DFT results

crystal; symmetry; system; functional; density of states within about 0.4 eV of the Fermi energy [states/eV per atom]
CoNiSi4; P4/mmm; cobalt-site zinc (Zn(Co)), substituted fraction x = 1/4; revPBE; 0.258
HfZr2TiSi4; Pm; Nb substituting for Zr (site 1 of 2), 12.5% Nb; r²SCAN; 0.316
ZrNi2; Fd-3m; -; r²SCAN; 0.958
pyrite-type SiP2; Pa-3; neutral P vacancy, 24-atom cell; r²SCAN; 0.184
θ-tantalum nitride; P-6m2; -; PBE; 0.053
Mo4SOSe3Te3; Pm; -; LDA; 0.337
In4Ga4Se6TeS; Amm2; -; SCAN; 0.050
Ta2NbN3; P3; Bi substituting for Nb (3-fold site), 1 in 6; PBEsol; 0.137